DFT results

Task: estimate the r2SCAN meta-GGA result for BeMn₃Te₄ [No. 115] (+2.25% uniaxial deformation along [110]).
Answer: atomic volume 29 Å^3/atom

Task: estimate the PET-MAD-S 1.6 (machine-learned potential) result for Li₂MgSiS₄ [No. 82] ((001) in-plane biaxial strain of -1%).
Answer: strain energy per atom 0.536 meV/atom and avg. in-plane stress (+ = tension) -0.430 GPa

Q: What does MACE-MPA-0 (machine-learned potential) give for MnFe₂Pt₉ [No. 123] (remark: not the ground state)?
A: The lowest zone-centre optic mode frequency (negative when imaginary) is 62.43 cm^-1.

Task: estimate the MACE-MPA-0 (machine-learned potential) result for Hf₂ScN [No. 194].
Answer: atomic volume 17 Å^3/atom

Q: What does rev-vdW-DF2 give for AsO [No. 36] (under 4.5 GPa)?
A: The atomic volume is 14 Å^3/atom.

Q: What does PBEsol+DMFT give for IrCo₂Cu₂Al [No. 44] (under 6 GPa)?
A: The largest long-lived d-shell local moment in the paramagnetic state is 0.865 μB, the maximum short-time (τ = 0) d-shell moment is 1.575 μB and the QP mass enhancement is 2.297.

Q: What does r2SCAN meta-GGA give for TiGeSe [P4/nmm] (on the lattice of HfGeSe)?
A: The ⟨d_NN⟩ is 2.728 Å and the mean distance between the titanium site and the 9 closest atoms is 2.822 Å.

Q: What does DFT (PBEsol) give for Co₄AgRu₅ [No. 123] (-2% uniaxial deformation along [100]) (remark: doubtful)?
A: The highest spin magnetic moment among all atomic sites is 0.807 μB.